Computed values

Sr4Bi6O19 in I23 by DFT (r2SCAN) -> ρ 6.91 g/cm³, energy relative to competing phases 66 meV atom⁻¹, cohesive energy of the solid 4.17 eV per atom
skutterudite Sn₃Ir₂Te₃ by r2SCAN+rVV10 -> ρ 9.08 g/cm³, energy relative to competing phases -74 meV atom⁻¹, cohesive energy of the solid 4.59 eV per atom
Rh₁₈Zn₁₀SnB₈ in Amm2, #38, spin-paired calculation by DFT (r2SCAN) -> ρ 9.87 g/cm³, cohesive energy of the solid 4.94 eV per atom, total density of states (TDOS) at E_F 0.26 per eV per atom
TaNb2Be9 in R-3m by DFT (r2SCAN) -> ρ 5.93 g/cm³, energy relative to competing phases 16 meV atom⁻¹, cohesive energy of the solid 4.84 eV per atom, total density of states (TDOS) at E_F 0.29 per eV per atom
Ti₃FeAs₂ in Pmc2₁, #26 by DFT (r2SCAN) -> ρ 6.42 g/cm³, energy relative to competing phases 38 meV atom⁻¹, cohesive energy of the solid 4.89 eV per atom, total density of states (TDOS) at E_F 0.49 per eV per atom
Ca16LuBi31O64 in Cm by r2SCAN+rVV10 -> ρ 7.32 g/cm³, cohesive energy of the solid 4.64 eV per atom
CaSi2B2O8 in P-1 by r2SCAN+rVV10 -> ρ 3.80 g/cm³, energy relative to competing phases 136 meV atom⁻¹, cohesive energy of the solid 6.50 eV per atom; vs experiment: CaSi2B2O8 (danburite, Pnma): density 3 g/cm³ (298 K, specific gravity)
Ag16Hg7NiSn8Se8S24 in Cm by r2SCAN+rVV10 -> ρ 5.83 g/cm³, energy relative to competing phases 45 meV atom⁻¹, cohesive energy of the solid 3.16 eV per atom, total density of states (TDOS) at E_F 0.00 per eV per atom
HfZr₂Fe₉ in R3̄m, #166 by DFT (r2SCAN) -> ρ 8.44 g/cm³, energy relative to competing phases 39 meV atom⁻¹, cohesive energy of the solid 5.11 eV per atom, total density of states (TDOS) at E_F 0.40 per eV per atom
ordered Cs₀.₅Na₂.₅Bi in Immm, #71 by r2SCAN+rVV10 -> ρ 3.48 g/cm³, energy relative to competing phases 46 meV atom⁻¹, cohesive energy of the solid 1.90 eV per atom
PdGeS in Pca2₁, #29 by DFT (r2SCAN) -> ρ 6.77 g/cm³, energy relative to competing phases -29 meV atom⁻¹, cohesive energy of the solid 4.14 eV per atom
Ta₂ZnB in P6₃/mmc, #194 by DFT (r2SCAN) -> ρ 12.15 g/cm³, cohesive energy of the solid 6.19 eV per atom, total density of states (TDOS) at E_F 0.628 per eV per atom